We ran r2SCAN on Ta2Nb3W2 [C2/m] and found that its C11 is 282 GPa, its C12 is 199 GPa, its C13 is 165 GPa, its C22 is 286 GPa, its C23 is 176 GPa and its C33 is 298 GPa.
We ran r2SCAN on Ca₃Zn₁₁ [No. 71] and found that its C44 is 29.1 GPa, its C55 is 36.3 GPa and its C66 is 43.1 GPa.
We ran r2SCAN on CuZnAs₂O₇ [No. 14] and found that its C46 is -15.4 GPa.
We ran r2SCAN on Sc2RhGeSi [C2/m] and found that its C44 is 70.6 GPa, its C55 is 71.8 GPa, its C66 is 86.9 GPa, its C15 is 3.1 GPa, its C25 is 4.6 GPa and its C35 is 11.8 GPa.
We ran r²SCAN+rVV10 on Bi2SbSe3 [P-3m1] and found that its C11 is 85.8 GPa, its C12 is 25.3 GPa, its C13 is 22.9 GPa, its C33 is 33.0 GPa, its C44 is 21.3 GPa and its C14 is 11.7 GPa.
When Ca2CuSn2 [C2/m] is calculated with r2SCAN, the C44 is 36.6 GPa, the C55 is 37.3 GPa, the C66 is 31.0 GPa, the C15 is 4.2 GPa, the C25 is 4.8 GPa and the C35 is -1.3 GPa.
We ran r2SCAN on RuB [No. 71] and found that its C11 is 452 GPa, its C12 is 178 GPa, its C13 is 143 GPa, its C22 is 634 GPa, its C23 is 194 GPa and its C33 is 690 GPa.
When La2Ru2In [C2/c] is calculated with r2SCAN, the C11 is 123 GPa, the C12 is 38.8 GPa, the C13 is 77.8 GPa, the C22 is 80.6 GPa, the C23 is 65.8 GPa and the C33 is 157 GPa.